We ran DFT-r2SCAN on MgGaAlO4 [P4122] and found that its maximum longitudinal piezoelectric stress coefficient is 0.00 C/m², its maximum longitudinal piezoelectric strain coefficient is 0.0 pC/N, its largest piezoelectric shear constant d is 0.0 pC/N, its absolute value of the hydrostatic piezoelectric modulus dh is 0.0 pC/N, its maximum g33 over all directions is 0.0 mV m/N and its max. coupling kt² is 0.0 %.
When InNb3(PO4)6 [R3] is calculated with DFT-r2SCAN, the maximum longitudinal piezoelectric stress coefficient is 0.19 C/m², the maximum longitudinal piezoelectric strain coefficient is 1.9 pC/N, the largest piezoelectric shear constant d is 3.5 pC/N, the absolute value of the hydrostatic piezoelectric modulus dh is 1.7 pC/N, the maximum g33 over all directions is 19.9 mV m/N and the max. coupling kt² is 0.3 %.
We ran DFT-r2SCAN on sodium yttrium diphosphate [P2_1] and found that its maximum longitudinal piezoelectric stress coefficient is 0.39 C/m², its maximum longitudinal piezoelectric strain coefficient is 5.6 pC/N, its largest piezoelectric shear constant d is 12.1 pC/N, its maximum g33 over all directions is 81.0 mV m/N, its max. coupling kt² is 3.8 % and its maximum squared thickness-shear coupling factor is 5.1 %.
When BaFe2Se3 [Pmc2_1] is calculated with r2SCAN+rVV10 and PBEsol+U, the maximum longitudinal piezoelectric stress coefficient is 0.27 C/m², the maximum longitudinal piezoelectric strain coefficient is 7.3 pC/N, the largest piezoelectric shear constant d is 7.1 pC/N, the absolute value of the hydrostatic piezoelectric modulus dh is 4.0 pC/N, the maximum g33 over all directions is 39.5 mV m/N and the max. coupling kt² is 0.8 %.
We ran DFT-r2SCAN on SrCu2SiS4 [I-42m] and found that its maximum longitudinal piezoelectric stress coefficient is 0.33 C/m², its maximum longitudinal piezoelectric strain coefficient is 5.1 pC/N, its largest piezoelectric shear constant d is 8.9 pC/N, its absolute value of the hydrostatic piezoelectric modulus dh is 0.0 pC/N, its maximum g33 over all directions is 55.5 mV m/N and its max. coupling kt² is 1.0 %.
We ran r2SCAN+U and HSE06 on Mn(SO2)2(AsF6)2 [Fdd2] and found that its maximum longitudinal piezoelectric stress coefficient is 0.29 C/m² and its max. coupling kt² is 21.0 %.
When CaMgP2Se6 [R3] is calculated with r2SCAN+rVV10 and r2SCAN, the maximum longitudinal piezoelectric stress coefficient is 0.08 C/m², the maximum longitudinal piezoelectric strain coefficient is 1.6 pC/N, the largest piezoelectric shear constant d is 3.3 pC/N, the absolute value of the hydrostatic piezoelectric modulus dh is 0.6 pC/N, the maximum g33 over all directions is 19.8 mV m/N and the max. coupling kt² is 0.1 %.
We ran r2SCAN+rVV10 and r2SCAN on cadmium(II) selenide [P6_3mc] and found that its maximum longitudinal piezoelectric stress coefficient is 0.29 C/m², its maximum longitudinal piezoelectric strain coefficient is 6.8 pC/N, its largest piezoelectric shear constant d is 11.2 pC/N, its absolute value of the hydrostatic piezoelectric modulus dh is 0.2 pC/N, its maximum g33 over all directions is 75.5 mV m/N and its max. coupling kt² is 1.1 %.